Mg2PbS3 (space group P-3m1) / DFT (PBEsol) / V/N: 20.1 Å3/atom
Si5GeSn4 (space group I-4m2) / r2SCAN meta-GGA / lowest zone-centre optic mode frequency (negative when imaginary): 59.40 1/cm
LaGa6Si (space group P4/mmm) / DFT (PBEsol) (remark: without LO-TO splitting) / ω_max(Γ): 261 1/cm
monoclinic Ga2S3 (space group Cc), at 8 GPa / DFT (PBEsol) / low-frequency dielectric constant: 11.2; vs experimental value: Ga2S3 (γ, F-43m) at ambient pressure: static permittivity 7.5 (298 K, infrared reflectivity)
TiTaCuC (space group R3m) / PET-MAD-S 1.6 (machine-learned potential) / lowest zone-centre optic mode frequency (negative when imaginary): 114.7 1/cm
Pb3GeS4 (space group Amm2) / MACE-MPA-0 (machine-learned potential) / formation enthalpy: -0.42 eV per atom
LiAlI4 (space group I-4), ε_biax = -1% in the (100) plane / Hartree-Fock+SOC (remark: without LO-TO splitting) / ω_max(Γ): 339 1/cm
PdAg (space group P-6m2) / r2SCAN meta-GGA / (ρλ)_ab: 8.087 10⁻¹⁶ Ω m² / ρ × λ parallel to the c axis: 13.16 10⁻¹⁶ Ω m² / energy relative to the CuPt-type phase: 10.64 meV atom⁻¹
alpha-GeS, +3% [010]/[100] shear strain / r2SCAN+rVV10 / mean NN distance: 2.423 Å / min. S–1NN distance: 2.423 Å / distance from S to its farthest first-shell neighbor: 2.437 Å
HfTaMoRu (space group P4mm) / DFT-LDA (remark: doubtful: it includes the strain energy of another functional's geometry) / formation enthalpy: -0.38 eV per atom
MgRh2In (space group Fm-3m) / DFT (PBEsol) / intrinsic resistivity at 300 K: 3.9 μΩ-cm
SrN3I (space group P21/m) / r2SCAN+D3(BJ) / computed minimum direct energy gap: 3.375 eV
In6Al2O (space group Fm-3m), in the Sc6Al2O lattice / DFT (PBEsol) / lowest zone-centre optic mode frequency (negative when imaginary): -50.71 1/cm
Mg3La3CuAu2Zn3 (space group Imm2) / AM05 / electronic DOS in a window of about ±0.4 eV centered on the Fermi energy: 0.545 states/eV per atom
Al4GeO8 (space group C2/m), -1% uniaxial strain along [100] / rigid-ion Morse (force field) / strain-induced change in total energy: 0.405 meV atom⁻¹ / uniaxial stress (tension positive): -1.363 GPa
ScLaInSn (space group F-43m) / r2SCAN meta-GGA / V/N: 26.9 Å3/atom
BiGaTe3 (space group Cmc2_1) / HSE06+D3(BJ) / computed minimum direct energy gap: 1.284 eV / mh* (harmonic average over directions): 0.457 mₑ
Na4HgSb2 (space group R-3m) / r2SCAN meta-GGA / a: 5.398 Å / unit cell dimension c: 28.09 Å / calculated density: 3.768 g cm⁻³ / mean NN distance: 2.973 Å
InGa3BBi5 (space group R3m) / r2SCAN meta-GGA / electronic DOS in a window of about ±0.2 eV centered on the Fermi energy: 0.123 states/eV per atom
Ca4AsPF2 (space group Pmm2) / r2SCAN+D4 / electron effective mass: 0.33 mₑ
BeHg2Te3 (space group P3m1) / DFT-LDA / computed bandgap energy: 0.00 eV
CrCoNi2 (space group P4/mmm), in the CrCoPt2 lattice / PBEsol+DMFT / largest local d moment surviving at long times in the paramagnet: 4.266 μB / largest instantaneous d-shell magnetic moment: 4.367 μB
SrMgAg5 (space group I-4m2) / HSE06 hybrid DFT / V/N: 21.3 Å3/atom
Ge5Sn (space group I-4m2) / r2SCAN meta-GGA (remark: without LO-TO splitting) / ω_max(Γ): 277 1/cm
In4GaPAs4 (space group R3m), ε_biax = +3% in the (0001) plane / r2SCAN meta-GGA / strain-induced change in total energy: 18.32 meV atom⁻¹ / average of the two in-plane principal stresses (tension taken as positive): 3.484 GPa
Ca4PBiO (space group I4mm) / r2SCAN meta-GGA / electron effective mass: 0.28 mₑ
CaCu2Si2N (space group I4/mmm) / DFT-LDA / electronic DOS in a window of about ±0.2 eV centered on the Fermi energy: 0.271 states/eV per atom
Ga2AlP2As (space group P-3m1), at 4.5 GPa / HSE06 hybrid DFT / V/N: 16.5 Å3/atom
BaS3 (space group Aea2), under uniaxial strain of -2.4% in the [010] direction / r2SCAN meta-GGA / strain-induced change in total energy: 1.272 meV atom⁻¹ / uniaxial stress (tension positive): -0.533 GPa
AlIn2BNP3 (space group Cm) / DFT (PBEsol) / modulus of rigidity (Hill average): 43.82 GPa / Hill Young's modulus EH: 113.0 GPa / max. Γ phonon freq. (computed cell): 850.0 1/cm / Al3BNP3–In3BNP3 mixing energy (Cm endmembers as reference): -44.25 meV atom⁻¹ / νH: 0.290 / longitudinal wave speed cL in a polycrystal: 5.802 km s⁻¹
La2ZnCu (space group Amm2) / DFT-LDA / V/N: 23.3 Å3/atom
ScSbS (space group P4/nmm) / SOGGA (remark: without LO-TO splitting) / ω_max(Γ): 329 1/cm